At the RPBE level, a tungsten-for-silicon substitution in nickel disilicide in Fm-3m (remark: not checked against measurements; the real crystal may never be dilute in its defects) shows an E_f − E_f,min for W sites, Ni-rich limit bounded by zero native defect formation energy of 0.62 eV, an E_f − E_f,min for W sites, Si-rich limit bounded by zero native defect formation energy of 2.27 eV and a formation energy relative to the most stable W site, at the midpoint of the chemical potential range of 1.29 eV. At the DFT-r2SCAN level, a tungsten-for-aluminum substitution in AlCu in C2/m (Al(4i) site with dNN = 2.50 Å (to Cu), cell angle β = 125°) (remark: not checked against measurements) shows an E_f − E_f,min for W sites, Cu-rich limit bounded by zero native defect formation energy of 1.23 eV, an E_f − E_f,min for W sites, Al-rich limit bounded by zero native defect formation energy of 2.14 eV and a formation energy relative to the most stable W site, at the midpoint of the chemical potential range of 1.69 eV. At the DFT-r2SCAN level, W on Zr's site in ZrSi2 in Cmcm (remark: not checked against measurements) shows an E_f − E_f,min for W sites, Zr-rich limit bounded by zero native defect formation energy of 0.89 eV, an E_f − E_f,min for W sites, Si-rich limit bounded by zero native defect formation energy of 0.00 eV and a formation energy relative to the most stable W site, at the midpoint of the chemical potential range of 0.00 eV. At the DFT-PBEsol level, a tungsten-for-titanium substitution in titanium disilicide in Fddd (lattice parameters ordered a < b < c) (remark: not checked against measurements) shows an E_f − E_f,min for W sites, Ti-rich limit bounded by zero native defect formation energy of 0.00 eV, an E_f − E_f,min for W sites, Si-rich limit bounded by zero native defect formation energy of 0.00 eV and a formation energy relative to the most stable W site, at the midpoint of the chemical potential range of 0.00 eV.